Calculated properties

K2O8RbTa (space group I-4, tetragonal) was studied in LDA (remark: doubtful: it includes the strain energy of another functional's geometry), where its excess enthalpy over a mechanical mixture of I-42m K3TaO8 and I-42m Rb3TaO8 equals 2.219 meV atom⁻¹.